Simulation summary

PdPt2TeS5 [Cm, no. 8] by HSE06+D3(BJ) → ΔE_mix vs. Cm Pt3TeS5 and Cm Pd3TeS5 -12.13 meV atom⁻¹